Calculated properties

Mn2Rh2SbPb3 [Pm] was studied in PBE, where its average of the 6 shortest interatomic distances from the Pb site equals 2.839 Å.